At the HSE level, carbon substituting for oxygen together with added fluorine near the amorphous HfO₂/amorphous In₂O₃ interface (2.3 Å from interface 1 on the amorphous In₂O₃ side) (remark: one site in one model; shallow levels aren't counted; includes a wider rearrangement of the stack) shows a stable charge across the gap of amorphous In2O3 of 5 e.
At the optB88-vdW//rev-vdW-DF2 level, the reaction Ru(Me-amd)2(CO)2* → Ru(CH3NC(CH3)NCH2)(Me-amd)(CO)2* + H* on Ru(0001) precovered with 12.6 Si per nm² (1.59 nm² cell, Me-amd: N,N'-dimethylacetamidinate) (remark: the same calculation in rev-vdW-DF2 missed its lab check on clean surfaces' barriers; the layer has a lower arrangement that the search missed; the surface itself rearranges; the search may have missed a lower arrangement of the layer) shows an energy of the transition state relative to the gas-phase reactant of -0.53 eV.
At the DD-PBE0 on HSE06 geometries level, Cr on Al's site in wurtzite AlN in P63mc (charge +2, spin 1/2, about Cs symmetry, nucleus: Al with 4 N at 1.87 to 1.98 Å, 3.12 Å from the atom with the most spin) (remark: the isotropic part lacks core polarization) shows an isotropic ²⁷Al hyperfine coupling a of 4.45 MHz and an axial ²⁷Al hyperfine coupling b (A∥ = a + 2b) of 0.56 MHz.
According to HSE06 on r2SCAN geometries, heavily germanium-doped InN (P63mc, 6.25% of the indium replaced, 2.0×10²¹ dopant atoms/cm³) (neutral dopants in a periodic supercell, undoped r2SCAN lattice parameters, without SOC) (remark: not checked against measurements) has a shift of the valence band edge on doping (aligned at the host's cores) of -0.053 eV, a spectral weight kept by the valence band edge of 85 %, a share of the valence band edge on Ge of 0.2 %, a shift of the conduction band edge on doping (aligned at the host's cores) of -0.347 eV, a spectral weight kept by the conduction band edge of 95 % and a share of the conduction band edge on Ge of 4.7 %.
According to rev-vdW-DF2 on r2SCAN+rVV10 geometries, the reaction Si-Si + HCl → Si-Cl + H-Si of one molecule with one Si-Si bond in SiOₓ (amorphous, x = 1.75, cell formula Si₄₀O₇₀) (lowest identified by screening such bonds) (remark: barely checked against measurements; the glass is a bond-switching model; probably about 0.2 eV too low, to judge by coupled cluster on molecules) has a transition-state energy (relative to the free gas and the empty glass) of 1.07 eV.
At the PBEsol on HSE06 geometries level, Re on Ga's site in InGaZnO4 in P2/m (Ga and Zn ordered in rows, charge +1, spin 3/2, about C1 symmetry, nucleus: O with 1 Re at 1.93 Å and 2 Zn at 1.98 to 2.07 Å, 1.93 Å from the atom with the most spin) shows an isotropic ¹⁷O hyperfine coupling a of -10.6 MHz, an axial ¹⁷O hyperfine coupling b (A∥ = a + 2b) of 4.46 MHz, a quadrupole coupling eQVzz/h of ¹⁷O of -4.02 MHz and a net spin on the atom (in its Voronoi cell) of 0.153 electrons.
At the HSE06 ΔSCF level, a Ge atom (bonded to 4 O at 1.71 to 1.91 Å; 3.2 Å from the defect's centre; 3.2 Å into the amorphous GeO2 from the interface) at an O vacancy (charge 0; 4.9 Å into the amorphous GeO2 from the interface) in a stack of Ge(001) with an overlayer of GeO₂ (remark: atoms' shifts narrowly missed their lab check; one small model of the interface; atoms move off their sites; without the defect, a final state kept from drawing electrons into an empty level; not converged with the cell's size) shows a core-level Ge 2p binding-energy shift (relative to the same atom without the defect) of 0.01 eV.
According to rev-vdW-DF2//r2SCAN+rVV10, the removal of one surface atom as SiF4(g) on initially bare 4H-SiC(11-20), after adsorbing 29.8 F per nm² (1.07 nm² cell) (remark: not checked against measurements; a rebuilt layer, which a real surface needn't reach; an upper bound) has a removal energy (at the easiest site found, with any ligands taken from the surface) of -0.79 eV.
According to r2SCAN+rVV10//rev-vdW-DF2, SiH₃ on Si-terminated tetragonal WSi₂(112) with 7.2 preadsorbed Si atoms/nm² (simulation cell of 1.24 nm² in the surface plane) (remark: the same calculation in rev-vdW-DF2 missed its lab check on clean surfaces; the surface itself rearranges) has a formation energy (against SiH4(g) and H2(g)) of -0.83 eV.
At the r²SCAN level, an O atom (bonded to 2 Ga and 1 Zn; 3.17 Å from the defect) at an O vacancy (charge +2; the missing O was bonded to 2 Ga and 1 Zn; nearest metals Ga at 1.4 Å, Zn at 2.2 Å, Ga at 2.5 Å, Zn at 2.7 Å and Zn at 2.8 Å) in amorphous In-Ga-Zn oxide (In:Ga:Zn = 2:1:3) (remark: not checked against measurements; a learned potential made the glass; includes a lasting rearrangement of the glass; without the cell's charged background, about 0.2 eV higher per unit of positive charge; with the core hole its sign may differ) shows an initial-state O 1s binding-energy shift (relative to its element's mean in the defect-free film) of 0.21 eV and an initial-state O 1s binding-energy shift (relative to the same atom without the defect) of -0.01 eV.
According to r2SCAN+rVV10, a 4-atom Re cluster on α-cristobalite SiO2(101) with 4.9 single silanols per nm² (lowest form found, unreacted with the surface) (remark: this method missed its lab check; may include a change of the surface itself; rests on an intact structure that is metastable against reacting with the surface) has a binding energy per atom against isolated adatoms (positive if bound) of 3.15 eV, an energy to detach one atom as an isolated adatom of 5.15 eV, an energy per atom relative to the bulk metal of 4.38 eV, a binding energy per atom against free atoms (positive if bound) of 3.58 eV and an energy to split into adsorbed clusters of 2 and 2 atoms of 5.39 eV.
At the r²SCAN level, interstitial fluorine in amorphous gallium zinc oxide (Ga:Zn = 1:2) (-1 charge state, F as fluoride coordinated to three Zn atoms at 2.00, 2.15 and 2.24 Å) (remark: a learned potential made the glass) shows a highest harmonic wavenumber of the defect's atoms, with the host held of 365 cm-1 and a Bader charge of that F of -0.80 e.
According to rev-vdW-DF2//r2SCAN+rVV10, the removal of one surface atom as SiF2(g) on initially adsorbate-free Si(111)-(2×2) with adatoms and rest atoms, bearing 5.9 adsorbed HF per nm² (lateral cell area of 1.53 nm²) (remark: not checked against measurements; a rebuilt layer, which a real surface needn't reach; an upper bound) has a removal energy (at the easiest site found, with any ligands taken from the surface) of 1.97 eV.
According to HSE, a Si vacancy near the interface of a HfO₂/SiO₂ stack on Si(001) (interface 1 (upper (001) face of Si, against SiO₂), 1.7 Å into the Si, site coordinated by 4 Si, EF at VBM of Si, Si reference) (remark: one site in one model; includes a wider rearrangement of the stack; not checked against measurements) has a formation energy (charge 0) of 3.53 eV and a formation energy (charge -1) of 4.18 eV.
According to LAK ΔSCF on r2SCAN geometries, an O atom (of a hydroxyl; neighbours Zn at 2.04 Å (which has 4 O), Zn at 2.07 Å (4 O), In at 2.36 Å (5 O); H at 0.966 Å; 0.97 Å from the defect) at an O vacancy holding two H (charge +2; as one H on metal and a hydroxyl; the missing O was bonded to 1 In, 1 Ga and 2 Zn; nearest metals Zn at 2.0 Å, Zn at 2.0 Å, In at 2.2 Å, Ga at 2.4 Å and Zn at 3.4 Å) in amorphous 1:1:2 indium-gallium-zinc oxide (remark: a learned potential made the glass; without the cell's charged background, about 0.2 eV higher per unit of positive charge) has a core-level O 1s binding-energy shift (relative to its element's mean in the defect-free film) of 2.04 eV.
At the r2SCAN+rVV10 level, a Si atom (in C6H17N2Si; bonded to 2 C and 2 N, and to N of the surface) of reacted SiMe2(NMe2)2 (split into C6H17N2Si (on N and Si) and H (on N)) on bare β-Si3N4(0001) (coverage 0.67 per nm²) (remark: the surface is metastable, as it has a lower form; other products may be lower) shows a shortest bond length Si-C of 1.91 Å, a longest bond length Si-C of 1.96 Å, a shortest bond length Si-N of 2.06 Å, a longest bond length Si-N of 2.14 Å, a bond length Si-N (to the surface) of 1.89 Å and a height above the adsorbate-free surface's top heavy atom of 1.3 Å.
At the HISS + one-dimensional multiphonon theory with HSE06 coupling level, a substitutional B impurity at the Ga site complexed with an As vacancy in zinc-blende gallium arsenide in F4̄3m (total spin moment of 1 μB in the 0 charge state and 0 μB in the -1 charge state, with a metastable structure in the 0 charge state) (remark: the same atoms are lower as another defect; a lower electronic state was found; the pair isn't bound at some charges; one vibration describes it poorly; the carrier moves to other atoms on the way, and a lower barrier may exist; other routes probably dominate; such values missed their lab check badly, and real capture can be far faster) shows a direct multiphonon capture cross-section at 300 K (hole capture at charge -1) of 5.5e-24 cm².
At the PBEsol on HSE06 geometries level, a substitutional Ir impurity at the Hf site in monoclinic hafnia (charge 0, spin 1/2, about C1 symmetry, nucleus: O with 1 Ir at 1.94 Å and 2 Hf at 2.06 to 2.16 Å, 1.94 Å from the atom with the most spin) shows an isotropic ¹⁷O hyperfine coupling a of -5.43 MHz, an axial ¹⁷O hyperfine coupling b (A∥ = a + 2b) of -14.3 MHz, a quadrupole coupling eQVzz/h of ¹⁷O of -5.13 MHz and a net spin on the atom (in its Voronoi cell) of 0.092 electrons.
According to r²SCAN, an O atom (bonded to 4 In; 3.54 Å from the defect) at an O vacancy (charge +2; the missing O was bonded to 3 In; nearest metals In at 2.3 Å, In at 2.4 Å, In at 3.3 Å, In at 3.4 Å and In at 4.0 Å) in a-In₂O₃ (remark: not checked against measurements; a learned potential made the glass; includes a lasting rearrangement of the glass; without the cell's charged background, about 0.2 eV higher per unit of positive charge; with the core hole its sign may differ) has an initial-state O 1s binding-energy shift (relative to its element's mean in the defect-free film) of 0.05 eV and an initial-state O 1s binding-energy shift (relative to the same atom without the defect) of -0.18 eV.
At the RPBE on rescaled r2SCAN geometries level, a single Br atom inserted into amorphous TaN (in one cell, at the most stable site, with nearby atoms Ta 2.67, Ta 2.70, N 2.74, Ta 2.88, Ta 2.88, N 2.94, Ta 3.02 Å away, without zero-point energy) (remark: not checked against measurements; a cell of the glass isn't fully settled; a most stable site has a host atom moved to another place, and a lower one may have been missed; a learned potential made the glass) shows a solution energy at the most stable site (per atom, from Br2 gas) of 1.22 eV.
At the r2SCAN+rVV10 level, a free-standing β-Ga₂O₃ (2̄01) slab (C2/m phase) with 6 cation layers (2 added peroxo O on every face per 45 Å² cell, 2×1 surface cell, indices w.r.t. the 12.2 × 3.0 × 5.8 Å cell) (remark: not checked against measurements) shows a spacing between cation layers 1 and 2 (counted from the surface, mean of both faces) of 2.056 Å, a spacing between cation layers 2 and 3 (counted from the surface, mean of both faces) of 2.798 Å and a spacing between cation layers 3 and 4 (counted from the surface, mean of both faces) of 1.862 Å.
According to PBEsol on r2SCAN geometries, Ti-site Zr in amorphous Ru₅₀Ti₅₀ (site-averaged) (remark: not checked against measurements; a learned potential made the glass; some hops don't start from their lowest state; only 1 site gave a value; sites were chosen for an easy hop of the host's atom) has a binding energy to a neighbouring Ti vacancy (positive if they attract) of 0.01 eV and a barrier to hop into a neighbouring Ti vacancy of 0.36 eV.
At the r²SCAN level, a Zn atom (bonded to 5 O; 3.75 Å from the defect) at interstitial H (charge -1; as H on metal; nearest metals Ga at 1.7 Å, Ga at 1.8 Å, Zn at 2.7 Å, Zn at 3.0 Å and Ga at 3.1 Å) in amorphous oxide of Ga and Zn in the atomic ratio 2:1 (remark: such values missed their lab check; a learned potential made the glass; usually not the lowest form at this charge) shows a quadrupole coupling C_Q of ⁶⁷Zn of -12.6 MHz and a field-gradient asymmetry η of 0.87.
According to r2SCAN ΔSCF on r2SCAN+rVV10 geometries, a surface Ta atom (bonded to 10 Ta, and to C and O of the adsorbate; 0.1 Å above the adsorbate-free surface's top heavy atom) beside intact adsorbed HCOOH on clean Ta(110) surface (0.81 nm⁻² coverage) has a core-level Ta 4f7/2 binding energy (from the Fermi level, calibrated to one measured line) of 22.17 eV, a core-level Ta 4f7/2 binding-energy shift (relative to the substrate's own line) of 0.60 eV, an initial-state part of the Ta 4f7/2 shift (relative to the substrate's own line) of 0.67 eV and a final-state (screening) part of the Ta 4f7/2 shift (relative to the substrate's own line) of -0.07 eV.
According to r2SCAN+rVV10//rev-vdW-DF2, OH adsorbed on Mo(110) precovered with 1.1 PhMe per nm² (1.75 nm² cell) (remark: the same calculation in rev-vdW-DF2 missed its lab check on clean surfaces; the clean surface's cell may differ in width) has a change in adsorption energy from the clean surface (positive if weaker) of 0.06 eV.
At the ωB97X-D3(BJ) level, the gas-phase addition Mo((CH3)3CN)2Cl2 + SiH2Cl2 → Mo(SiH2ClNC(CH3)3)((CH3)3CN)Cl3 shows a Hirshfeld charge on the Mo in the first reactant of 0.70 e, a Si-Cl distance (reacting bond in the second reactant) of 2.04 Å, a Si-Cl Mayer bond order (reacting bond in the second reactant) of 1.18 and a Hirshfeld charge on the Si in the second reactant of 0.35 e.
According to LDA + Kubo-Greenwood on PBEsol geometries, antisite disorder in Ni3Al in Pm-3m (long-range order parameter 0.90, where 1 is ordered and 0 random, begun with parallel moments, atoms at rest, averaged over directions, two spin channels in parallel) (remark: not checked against measurements; spin mixing could raise it; spin-orbit coupling, which is left out, would probably raise it; functionals differ widely on it; any ferromagnetism of this host is weak, and may not be real) has a residual resistivity of 54.2 μΩ cm.
At the r²SCAN level, cleavage on the (10-11) plane of Sc in P63/mmc (cut between atomic planes 2.10 Å apart) (remark: not checked against measurements; a lower, probably false magnetic state was set aside) shows a relaxed work of separation (both faces together, in the 1×1 cell) of 2.61 J/m², a rigid work of separation (both faces together, unrelaxed) of 2.70 J/m², a peak traction (in rigid separation) of 11.6 GPa, an opening at the peak traction of 0.94 Å and a rigid work of separation per broken bond of 0.48 eV.
According to HSE06 ΔSCF, an O atom (bonded to 2 Si at 1.62 to 1.64 Å with an angle of 114°; 2.5 Å from the defect's centre; 4.4 Å into the amorphous SiO2 from the interface) at an O vacancy (charge 0; 5.7 Å into the amorphous SiO2 from the interface) in a stack of o-Hf₀.₅Zr₀.₅O₂(100) on a-SiO₂ (remark: atoms' shifts narrowly missed their lab check; one small model of the interface; the alloy is an ordered stand-in) has a core-level O 1s binding-energy shift (relative to the same atom without the defect) of -0.36 eV.
At the PBEsol ΔSCF on HSE06 geometries level, an Al atom (bonded to 4 O at 1.79 to 2.11 Å and 1 N at 1.84 Å; bonded to the added N; 3.6 Å into the amorphous Al2O3 from the interface) at an O vacancy with added N (charge -1; 5.4 Å into the amorphous Al2O3 from the interface) in a stack of amorphous Al₂O₃ on an amorphous InGa₃Zn₂O₈ substrate (remark: atoms' shifts narrowly missed their lab check; one small model of the interface; includes a wider rearrangement of the stack; the frozen core made Al's shifts 12% off in test molecules) shows a core-level Al 2p binding-energy shift (relative to the mean line inside the amorphous Al2O3 without the defect) of -0.20 eV, an initial-state part of the Al 2p shift (relative to the mean line inside the amorphous Al2O3 without the defect) of -0.06 eV and a final-state (screening) part of the Al 2p shift (relative to the mean line inside the amorphous Al2O3 without the defect) of -0.14 eV.
At the rev-vdW-DF2 level, SiH2Cl adsorbed on Si-terminated CoSi2(111) precovered with 2.7 Me-amd per nm² (1.49 nm² cell, Me-amd: N,N'-dimethylacetamidinate) (remark: the layer has a lower arrangement that the search missed) shows a net Bader charge on the adsorbate of -0.26 e, a work function change on adsorption of 0.51 eV and a highest harmonic wavenumber of the adsorbate of 2112 cm-1.
According to TASK on r2SCAN geometries, cubic ZnS (F-43m) with Br/(Br+S) = 6.25% (1.6×10²¹ cm⁻³) (neutral dopants in a periodic supercell, undoped r2SCAN lattice parameters, without SOC) (remark: not checked against measurements) has a dopant scattering potential for electrons (rms matrix element times cell volume, between states 1.17 Å⁻¹ apart and 1.21 eV from the band edge) of 10 eV Å³.